DFT results

gas-phase dissociative electron attachment e⁻ + Hf(NMe2)3(OH) → Hf(NMe2)2(OH)⁻ + NMe2 by B2GP-PLYP-D3(BJ)//ωB97X-D3(BJ) (remark: not checked against measurements) → thermodynamic threshold energy at 0 K 3.87 eV
non-crystalline Ta2O5 with 4.7 surface OH groups per square nanometer, reaction MoCl5 → MoCl4* + Cl* at a full inhibitor layer of acetylacetone (enol) (bound by Hacac + OH* → C5H7O2* + H2O; 3.1 per nm²), less one molecule per cell,, 1.27 nm² cell, gas at 10 Pa by transition-state theory on rev-vdW-DF2//r2SCAN+rVV10 (remark: not checked against measurements; from a constrained structure, not a true saddle; one patch of a glass that a learned potential made; the reference layer relaxed to a lower form; the slab has a lower form; with estimated vibrations) → base-10 logarithm of the unimolecular rate constant from the adsorbed state in s⁻¹ at 400 °C 9.2
reaction Mo(C6H6)(CO)3* → Mo(cyclo[CCHCHCHCHCH])(CO)3* + H* on Mo(110) by harmonic transition-state theory on RPBE//rev-vdW-DF2 (remark: it probably has a faster way to split) → log10 k_fwd (s⁻¹) at 200 °C 4.4, log10 k_fwd (s⁻¹) at 300 °C 6.2, log10 k_fwd (s⁻¹) at 400 °C 7.5, log₁₀(k_−1/s⁻¹), reverse step, per site with θ = 1 for each reacting adsorbate, T = 300 °C 3.1, log10 of the fraction of gas-phase collisions with the surface that lead to reaction at 300 °C 0.0
gas-phase dissociative electron attachment e⁻ + ZnCpMe → ZnCp + CH3⁻ by ωB97M-V//ωB97X-D3(BJ) (remark: not checked against measurements) → thermodynamic threshold energy at 0 K 3.04 eV
TiN(111) capped by 1 ML O in the next-layer N positions, with one in three O bearing H, reaction O-H* + Ru(EtCp)(NC4H4) → O-Ru(NC4H4)* + EtCpH (Ru(EtCp)(NC4H4) = (ethylcyclopentadienyl)(pyrrolyl)ruthenium), 0.93 nm² cell, gas at 10 Pa by transition-state theory on optB88-vdW//r2SCAN+rVV10 (remark: r2SCAN+rVV10 missed its lab check on sticking probabilities; the path was followed in a higher electronic state; with estimated vibrations) → log10 of the net turnover frequency in s⁻¹ at 150 °C, neglecting competing reactions -14.2, log10 of the net turnover frequency in s⁻¹ at 250 °C, neglecting competing reactions -10.0, log10 of the net turnover frequency in s⁻¹ at 350 °C, neglecting competing reactions -8.5, log10 of the net turnover frequency in s⁻¹ at 450 °C, neglecting competing reactions -7.5
HfO2 (bulk) [P21/c], etch reaction HfO2(s) + 4 iPrOH(g) → Hf(OiPr)4(g) + 2 H2O(g) by RPBE//r2SCAN+rVV10 (remark: only r2SCAN+rVV10 has a lab check's verdict) → net reaction energy per atom removed 0.80 eV
HNCO-adsorbed α-cristobalite SiO2 (101) surface, 4.9 single silanol groups/nm², coverage 0.61 per nm², reacted: CH2NO2 (with OH from the surface, on Si) by RPBE-D3//r2SCAN+rVV10 (remark: the same calculation in r2SCAN+rVV10 missed its lab check; other products may be lower) → E_ads for reactive adsorption from the gas phase (negative if exothermic) -0.24 eV
amorphous oxide with a metal composition of In:Ga:Zn = 4:2:3, Ga atom (bonded to 4 O; 3.83 Å from the defect) at an O vacancy holding one H (charge +1; as H on metal; the missing O was bonded to 2 In and 2 Ga; nearest metals Ga at 1.8 Å, Ga at 2.1 Å, In at 2.5 Å, In at 2.5 Å and Zn at 3.2 Å) by r2SCAN (remark: such values missed their lab check; a learned potential made the glass; the sign means little, as η is near 1) → gallium-71 quadrupolar coupling C_Q -8.2 MHz, asymmetry parameter of the nuclear quadrupole interaction 0.95
rutile TiO2 with 2 Al for Ti and 1 O vacancy in 8 formula units, lowest arrangement found, (110) film at +1% biaxial strain, space group Cm, the ideal rutile cell's axes a ≤ b, single domain at 0 K and fixed strain by r2SCAN+rVV10 with PBEsol's Born charges and ε∞ (remark: this method missed its lab check; r2SCAN+rVV10 missed a lab check of how strain shifts anatase's soft mode; undoped rutile TiO2 comes out much too soft) → induced OOP polarization at 1 MV/cm (dielectrically softer sense) 3.39 μC/cm2, dielectric energy storage density under 1 MV/cm perpendicular to the film for the softer field sign 1.77 J/cm³
amorphous oxide with a metal composition of In:Ga:Zn = 10:1:1, O atom (bonded to 3 In and 1 Zn at 2.07 to 2.34 Å), defect-free, quenched sample 3 by HSE06 on r2SCAN geometries (remark: such values missed their lab check; a learned potential made the glass; the sign means little, as η is near 1) → oxygen-17 quadrupolar coupling C_Q -1.58 MHz
aqueous-phase scission of the silicon–germanium bond in SiH2F-GeH3 (a molecular model for SiGe) by the F⁻ ion, 3 further explicit waters, etchant at 1 mol/L, associative path by r2SCAN-D4/SMD//B3LYP-D4 (remark: this method missed its lab check; ωB97M-V's barriers for Ge and SiGe are far above those from measured etch rates) → effective activation Gibbs energy at 25 °C (maximum rise above the lowest preceding minimum, reactants included) 45.7 kJ/mol, log10(k_Eyring/s⁻¹) per bond at 25 °C with 1 mol/L etchant 4.8
pristine NiSi(010) in the Pnma setting with b as the smallest lattice parameter, N atom (in NH2; bonded to 2 H, and to Si of the surface; donating an H bond to N; one of 2 alike) of reacted N2H4 (split into 2 × NH2 (on Si)), coverage 0.89 per nm² by r2SCAN+rVV10 (remark: the thin slab distorts; the surface is metastable, as it has a lower form; other products may be lower) → length of the N–H bond 1.01 Å, bond length between adsorbate N and surface Si 1.71 Å, H···N hydrogen-bond length (as donor) 2.28 Å, height z (z = 0 at the top heavy atom of the adsorbate-free surface) 1.7 Å